α-Al₂O₃ (R3̄c), complex of Zn substituting for Al and Zn substituting for Al, charge 0, spin 1, about Ci symmetry, nucleus: O with 3 Al at 1.83 to 1.97 Å and 1 Zn at 2.10 Å, 2.61 Å from the atom with the most spin, mean of 2 alike by hybrid DFT (HSE06) (remark: HSE06, which gave the structure, may spread the hole too far) => isotropic part of the ¹⁷O hyperfine tensor -1.40 MHz, anisotropic ¹⁷O hyperfine coupling constant b (A∥ = a + 2b) -3.11 MHz, e²qQ/h for ¹⁷O 1.92 MHz, EFG asymmetry parameter η 0.51, spin density integrated over the atom's Voronoi cell 0.033 electrons, atomic s spin population ρs (PAW sphere) 0.001 electrons
MgO, complex of N substituting for O and N substituting for O, charge +1, spin 1/2, about D2h symmetry, nucleus: O with 6 Mg at 2.05 to 2.19 Å, 2.78 Å from the atom with the most spin, mean of 4 alike by DD-PBE0 on HSE06 geometries (remark: this charge is never the stable one) => isotropic part of the ¹⁷O hyperfine tensor 3.61 MHz, anisotropic ¹⁷O hyperfine coupling constant b (A∥ = a + 2b) -1.61 MHz, spin density integrated over the atom's Voronoi cell 0.007 electrons
HfO2 (Pca21), C on O's site next to Ti on Hf's site, charge -1, spin 1/2, on the O site with 3 Hf at a mean 2.10 Å, about C1 symmetry, nucleus: O with 3 Hf at 2.04 to 2.13 Å, 2.92 Å from the atom with the most spin by PBEsol on HSE06 geometries (remark: this charge is never the stable one; the electron may be partly the host's own) => isotropic part of the ¹⁷O hyperfine tensor -7.31 MHz, anisotropic ¹⁷O hyperfine coupling constant b (A∥ = a + 2b) -2.66 MHz, e²qQ/h for ¹⁷O 1.60 MHz, spin density integrated over the atom's Voronoi cell 0.017 electrons
tetragonal SrTiO₃, Cr substituting for Ti, charge 0, spin 1, about C1 symmetry, nucleus: O with 1 Ti at 1.90 Å, 1 Cr at 1.99 Å and 3 Sr at 2.68 to 2.77 Å, 1.99 Å from the atom with the most spin by DD-PBE0 on HSE06 geometries (remark: some of the distortion may be the host's own) => isotropic part of the ¹⁷O hyperfine tensor 1.70 MHz, anisotropic ¹⁷O hyperfine coupling constant b (A∥ = a + 2b) -1.75 MHz, e²qQ/h for ¹⁷O -2.32 MHz, spin density integrated over the atom's Voronoi cell 0.002 electrons
HfZrO₄ (Pc), complex of Ti substituting for Hf and Al substituting for Hf, polar orthorhombic phase, Hf and Zr in alternate (001) planes, charge -2, spin 1/2, about C1 symmetry, nucleus: O with 1 Hf at 2.00 Å, 1 Zr at 2.10 Å and 1 Ti at 2.13 Å, 2.13 Å from the atom with the most spin by hybrid DFT (HSE06) => isotropic part of the ¹⁷O hyperfine tensor 1.27 MHz, anisotropic ¹⁷O hyperfine coupling constant b (A∥ = a + 2b) -2.04 MHz, e²qQ/h for ¹⁷O 1.75 MHz, EFG asymmetry parameter η 0.56, spin density integrated over the atom's Voronoi cell 0.019 electrons, site-projected net spin of p character (PAW sphere) 0.003 electrons
HfSiO4 (I41/amd), Al on Si's site next to interstitial H, charge +1, spin 1/2, about C1 symmetry, nucleus: O with 1 Al at 1.81 Å and 2 Hf at 2.20 to 2.33 Å, with the most spin by DD-PBE0 on HSE06 geometries => isotropic part of the ¹⁷O hyperfine tensor -50.2 MHz, anisotropic ¹⁷O hyperfine coupling constant b (A∥ = a + 2b) -127 MHz, e²qQ/h for ¹⁷O -14.7 MHz, spin density integrated over the atom's Voronoi cell 0.850 electrons
beta-Ga2O3 (C2/m), Li on Ga's site next to interstitial H, charge +1, spin 1, on the Ga site with 4 O at a mean 1.84 Å, about Cs symmetry, nucleus: O with 3 Ga at 1.85 to 2.01 Å, 2.44 Å from the atom with the most spin, mean of 2 alike by DD-PBE0 on HSE06 geometries => isotropic part of the ¹⁷O hyperfine tensor -20.6 MHz, anisotropic ¹⁷O hyperfine coupling constant b (A∥ = a + 2b) -13.5 MHz, e²qQ/h for ¹⁷O 2.93 MHz, spin density integrated over the atom's Voronoi cell 0.153 electrons
ZnO, complex of Mg substituting for Zn and Ag substituting for Zn, charge 0, spin 1/2, about C1 symmetry, nucleus: O with 3 Zn at 1.95 to 1.96 Å and 1 Ag at 2.23 Å, 2.23 Å from the atom with the most spin by r²SCAN on HSE06 geometries (remark: in a test radical the isotropic part was over 25% off the all-electron value) => isotropic part of the ¹⁷O hyperfine tensor -29.0 MHz, anisotropic ¹⁷O hyperfine coupling constant b (A∥ = a + 2b) -19.5 MHz
A-La₂O₃, complex of Sr substituting for La and F substituting for O, charge +1, spin 1/2, on the O site with 6 La at a mean 2.73 Å, about C1 symmetry, nucleus: O with 4 La at 2.36 to 2.52 Å, 2.98 Å from the atom with the most spin by PBEsol on HSE06 geometries (remark: a lower, rearranged state exists) => isotropic part of the ¹⁷O hyperfine tensor -4.83 MHz, anisotropic ¹⁷O hyperfine coupling constant b (A∥ = a + 2b) -13.9 MHz, e²qQ/h for ¹⁷O -2.03 MHz, spin density integrated over the atom's Voronoi cell 0.091 electrons
monoclinic ZrO₂, complex of Sr substituting for Zr and Si substituting for Zr, charge -1, spin 1/2, about C1 symmetry, nucleus: O with 1 O at 2.11 Å and 3 Zr at 2.17 to 2.27 Å, with the most spin by PBEsol on HSE06 geometries (remark: this charge is never the stable one) => isotropic part of the ¹⁷O hyperfine tensor -47.5 MHz, anisotropic ¹⁷O hyperfine coupling constant b (A∥ = a + 2b) -87.7 MHz, e²qQ/h for ¹⁷O -8.60 MHz, spin density integrated over the atom's Voronoi cell 0.569 electrons
InGaZnO4 (P2/m), Li on Zn's site next to Zn on Ga's site, Ga and Zn ordered in rows, charge -1, spin 1/2, about C1 symmetry, nucleus: O with 2 Ga at 1.85 to 1.90 Å and 1 Zn at 1.99 Å, 2.83 Å from the atom with the most spin by DD-PBE0 on HSE06 geometries => isotropic part of the ¹⁷O hyperfine tensor -4.46 MHz, anisotropic ¹⁷O hyperfine coupling constant b (A∥ = a + 2b) -5.08 MHz, e²qQ/h for ¹⁷O 5.85 MHz, spin density integrated over the atom's Voronoi cell 0.025 electrons
rutile TiO₂, Re substituting for Ti, charge 0, spin 3/2, about D2h symmetry, nucleus: O with 3 Ti at 1.94 to 1.99 Å, 5.45 Å from the atom with the most spin, mean of 4 alike by PBEsol on HSE06 geometries => isotropic part of the ¹⁷O hyperfine tensor -0.59 MHz, anisotropic ¹⁷O hyperfine coupling constant b (A∥ = a + 2b) -0.04 MHz, e²qQ/h for ¹⁷O 0.96 MHz, spin density integrated over the atom's Voronoi cell 0.001 electrons
cubic Y₂O₃, complex of Ge substituting for Y and F substituting for O, charge -1, spin 1/2, on the Y site with 6 O at a mean 2.28 Å, about C1 symmetry, nucleus: O with 1 Ge at 1.89 Å and 3 Y at 2.25 to 2.40 Å, 1.89 Å from the atom with the most spin by r²SCAN on HSE06 geometries (remark: in a test radical the isotropic part was over 25% off the all-electron value) => isotropic part of the ¹⁷O hyperfine tensor -9.22 MHz, anisotropic ¹⁷O hyperfine coupling constant b (A∥ = a + 2b) -6.63 MHz
rutile SnO₂, In substituting for Sn, charge 0, spin 1/2, about Cs symmetry, nucleus: O with 2 Sn at 2.15 to 2.17 Å and 1 In at 2.29 Å, with the most spin by DD-PBE0 on HSE06 geometries => isotropic part of the ¹⁷O hyperfine tensor -51.2 MHz, anisotropic ¹⁷O hyperfine coupling constant b (A∥ = a + 2b) -131 MHz, e²qQ/h for ¹⁷O -13.5 MHz, spin density integrated over the atom's Voronoi cell 0.891 electrons
ZrSiO4 (I41/amd), F on O's site, charge 0, spin 1/2, about Cs symmetry, nucleus: O with 1 Si at 1.62 Å and 2 Zr at 2.12 to 2.19 Å, 2.12 Å from the atom with the most spin by hybrid DFT (HSE06) (remark: this charge is never the stable one) => isotropic part of the ¹⁷O hyperfine tensor 4.68 MHz, anisotropic ¹⁷O hyperfine coupling constant b (A∥ = a + 2b) -1.66 MHz, e²qQ/h for ¹⁷O -2.43 MHz, EFG asymmetry parameter η 0.71, spin density integrated over the atom's Voronoi cell 0.035 electrons, atomic s spin population ρs (PAW sphere) -0.001 electrons